Simulation summary

* TaPtSe4 (P-3m1), P-3m1 site ordering, fraction of unlike pairs = 50%: HSE06+D3(BJ) (remark: doubtful: the cell's symmetry or starting geometry may have kept it from a lower structure) density of states within about 0.4 eV of the Fermi level 0.314 states/eV per atom